First-principles data

crystal & case & method & remark & atomic binding energy to the surface, referenced to the atom in vacuum (positive if bound) [eV] \\
\hline
single Au adatom on Si(111), with one CH3 on each top Si atom & before reaction with the surface & HSE06+D3(BJ)//r2SCAN+rVV10 & the same calculation in r2SCAN+rVV10 missed its lab check; may include a change of the surface itself & 0.31 \\
Ti/α-Al2O3(0001) (single adatom, clean surface) & before reaction with the surface & r2SCAN+rVV10 & this method missed its lab check & 3.37 \\